DFT results

Compound, Symmetry, System, Method, Result
In4Ga3P3As4, R3m, at 3 GPa, HSE06, a-axis lattice constant 4.072 angstrom; cell parameter along the c axis 70.16 angstrom; mass per unit volume 5.246 g/cm3; average nearest-neighbor distance 2.455 angstrom; min. As–1NN distance 2.421 angstrom; maximum distance from As to its first-shell neighbors 2.611 angstrom
LiLa2AuO2Te2, P-4m2, -, HSE06, V/N 21.6 Å³ per atom